{"compound": "W9TeO30", "space_group": "Pmma", "method": "HSE06", "net magnetic moment μ [μB/atom]": 0.00}
{"compound": "FeB-type PtY", "method": "GGA-PBEsol", "net magnetic moment μ [μB/atom]": 0.00}
{"compound": "Ge3Se2S", "space_group": "P3m1", "method": "r2SCAN+rVV10", "net magnetic moment μ [μB/atom]": 0.00}
{"compound": "PaGaCs2Se5", "space_group": "C2/m", "method": "r2SCAN+rVV10", "net magnetic moment μ [μB/atom]": 0.00}
{"compound": "TiZr2Pb3O9", "space_group": "P3m1", "method": "r2SCAN+rVV10", "net magnetic moment μ [μB/atom]": 0.00}
{"compound": "SnAlAgSe4", "space_group": "I-4", "method": "HSE06", "net magnetic moment μ [μB/atom]": 0.00}
{"compound": "HgBa", "space_group": "Pm-3m", "method": "r²SCAN", "net magnetic moment μ [μB/atom]": 0.00}
{"compound": "Be3CdTe4", "space_group": "I-42m", "method": "r²SCAN", "net magnetic moment μ [μB/atom]": 0.00}